Computed values

compound; symmetry; case; theory; result
RhSi2U; No. 62; -; r²SCAN; adhesion work on the Mg(0001) surface (r2SCAN meta-GGA) 1.40 J m⁻²
Ba2Ga3Ge; No. 69; -; r²SCAN; adhesion work on the Mg(0001) surface (r2SCAN meta-GGA) 0.78 J m⁻²
La3Mg7Ga4; C2/m; -; r²SCAN; "adhesion work on the Mg(0001) surface (r2SCAN meta-GGA) 1.20 J m⁻²; r2SCAN wetting ratio with Mg(0001) 0.981"
GeLa8P5; No. 82; -; r²SCAN; "adhesion work on the Mg(0001) surface (r2SCAN meta-GGA) 0.93 J m⁻²; r2SCAN wetting ratio with Mg(0001) 0.76"
beta-silicon triboride; -; partner: Mg(0001), face: (0 1 1); r²SCAN; "adhesion work on the Mg(0001) surface (r2SCAN meta-GGA) 2.35 J m⁻²; r2SCAN wetting ratio with Mg(0001) 1.93; r²SCAN-calculated excess energy per unit area of the interface with Mg(0001) 1.01 J m⁻²"
L12 ScGa3; Pm-3m; partner: Mg(0001), face: (1 1 1); r²SCAN; adhesion work on the Mg(0001) surface (r2SCAN meta-GGA) 1.42 J m⁻²
IrNZr3; No. 63; -; r²SCAN; "adhesion work on the Mg(0001) surface (r2SCAN meta-GGA) 2.14 J m⁻²; r2SCAN wetting ratio with Mg(0001) 1.751"
manganese mononitride (MnN); No. 216; -; r²SCAN; "adhesion work on the Mg(0001) surface (r2SCAN meta-GGA) 2.89 J m⁻²; r2SCAN wetting ratio with Mg(0001) 2.366"
CoLa8; No. 225; -; r²SCAN; adhesion work on the Mg(0001) surface (r2SCAN meta-GGA) 1.27 J m⁻²
Mo9Ni7P6; P-1; partner: Mg(0001), face: (0 0 1); r²SCAN; "adhesion work on the Mg(0001) surface (r2SCAN meta-GGA) 2.80 J m⁻²; r2SCAN wetting ratio with Mg(0001) 2.29"
FeSc2Si2; No. 12; partner: Mg(0001), face: (0 1 0); r²SCAN; "adhesion work on the Mg(0001) surface (r2SCAN meta-GGA) 1.70 J m⁻²; r2SCAN wetting ratio with Mg(0001) 1.391; r²SCAN-calculated excess energy per unit area of the interface with Mg(0001) 0.87 J m⁻²"
Ge5La8S; No. 82; -; r²SCAN; adhesion work on the Mg(0001) surface (r2SCAN meta-GGA) 1.07 J m⁻²
Al5Cu2Nd; No. 71; -; r²SCAN; "adhesion work on the Mg(0001) surface (r2SCAN meta-GGA) 1.28 J m⁻²; r²SCAN-calculated excess energy per unit area of the interface with Mg(0001) 0.39 J m⁻²; r2SCAN wetting ratio with Mg(0001) 1.048"